* Bi3Sb5S6Se6, sheet: rVV10 energy of mixing from Bi4S3Se3 and Sb4S3Se3 as such sheets -5.450 meV/atom